[HSE] Rb2SrGeSe4 (P21212): calculated band-gap energy = 2.7 eV
[r²SCAN] B2 AuZn (Pm-3m): calculated band-gap energy = 0.0 eV [experiment: band gap = 0 eV (CsCl type, a metal, no gap)]